[optB88-vdW] CdCl₆CrTl(112̄0) surface (P312), 13.0 Å thick film: highest spin magnetic moment among all atomic sites = 2.792 Bohr magnetons
[LDA] Ca₂MnO₄, (010) thin film, thickness t ≈ 14 Å (ordered-cell indices), Mg substitution at the outermost Ca sites: highest spin magnetic moment among all atomic sites = 3.023 Bohr magnetons
[LDA] AsBa₄Ge₄Se₁₅Sr₄ (Cm) (remark: doubtful: the moment doesn't fit the electron count, so bands are partly filled on this k-mesh): highest spin magnetic moment among all atomic sites = 0.203 Bohr magnetons
[HSE06] CaF₆Mn(001) surface (Fm3̄m), 8.1 Å thick film: highest spin magnetic moment among all atomic sites = 2.858 Bohr magnetons
[PBEsol+U+SOC] CuN₂P (I4̄2d), substitutional molybdenum impurity at the phosphorus site (Mo_P), doped with 25% molybdenum (remark: doubtful: differences from other cells or methods may come from unequal k-meshes, smearings or other settings): highest spin magnetic moment among all atomic sites = 0.713 Bohr magnetons
[r2SCAN] O₃SiV, (001) thin film, thickness t ≈ 10 Å (ordered-cell indices), Se substitution at the outermost O sites: highest spin magnetic moment among all atomic sites = 2.401 Bohr magnetons
[PBEsol+SOC] Br₆Li₂Ru (R3̄): highest spin magnetic moment among all atomic sites = 1.293 Bohr magnetons, magnitude of the largest atomic orbital magnetic moment = 0.270 Bohr magnetons
[HSE06] Ba₆N₆OOs₂ (R3̄): highest spin magnetic moment among all atomic sites = 0.756 Bohr magnetons
[N12] NaLa2IrO6 (P21/c): highest spin magnetic moment among all atomic sites = 1.075 Bohr magnetons
[HSE06+D3(BJ)] Pt₄Se₈Te₂Ti (P3m1): highest spin magnetic moment among all atomic sites = 0.076 Bohr magnetons
[r2SCAN+rVV10] Fe₂HfO₉Sr₃ (P3̄m1), substitutional ruthenium impurity at the iron site (Ru_Fe), substituted fraction x = 1/6 (remark: doubtful: the cells may differ in a second way, such as a distortion that only some of them made, so their differences needn't come from the stated change): highest spin magnetic moment among all atomic sites = 3.730 Bohr magnetons
[HSE06] Hg₃STe₂ (I4̄m2), substitutional arsenic impurity at the sulfur site (As_S), substituted fraction x = 1/5: highest spin magnetic moment among all atomic sites = 0.223 Bohr magnetons